Simulation summary

Q: What does r²SCAN+rVV10 with HSE06 band edges give for Mn on Mg's site in SrMg2Sb2 (P-3m1) (in the growth that favours it most)?
A: The formation energy at the VBM for charge state +2 is 0.79 eV and the formation energy at the VBM for charge state 0 is 0.12 eV.

Q: What does r²SCAN+rVV10 with HSE06 band edges give for cubic MgAl2O4(110)/cubic CsPbCl3(110) (remark: this method missed its lab check)?
A: The conduction-band edge of the film above that of the substrate is 3.32 eV.

Task: estimate the r²SCAN with spin–orbit coupling result for LaMnNi4 (P-6m2).
Answer: orbital moment μ_L of La for spins parallel to the c axis -0.013 μB, orbital moment μ_L of Mn for spins parallel to the c axis 0.003 μB, local orbital moment on La for spin quantisation along the a axis -0.007 μB and local orbital moment on Mn for spin quantisation along the a axis 0.012 μB

Task: estimate the DFT (r2SCAN) result for TiV2Ru3 (P4/mmm).
Answer: size of the V NMR quadrupolar coupling C_Q 1.39 MHz and position of the highest-frequency peak in the vanadium NQR spectrum 0.298 MHz

Task: estimate the r²SCAN with HSE06 band edges result for Mn on Ti's site in La2TiO5 (Pnma) (remark: further charges may be stable).
Answer: full width at half maximum of the emission band at 300 K for hole capture at charge -1 0.70 eV

Q: What does r²SCAN with spin–orbit coupling give for holes in the valence band of 10H-SiC (P3m1)?
A: The peak thermoelectric power factor per relaxation time at 300 K is 11 ×10¹⁰ W/(m K² s) and the peak thermoelectric power factor per relaxation time at 600 K is 29 ×10¹⁰ W/(m K² s).

Task: estimate the r²SCAN with HSE06 band edges result for a vacant O site (Va_O) in Mg2SiO4 (P-3m1) (6i, frac. coords. 0.19 0.81 0.22, growth conditions minimizing the defect's E_form) (remark: further charges may be stable).
Answer: defect formation energy at mid-gap 1.53 eV

Task: estimate the DFT (r2SCAN) result for Ti2MnRu (P4/mmm).
Answer: shear elastic modulus 61.9 GPa, elastic modulus 164 GPa and A^U 1.4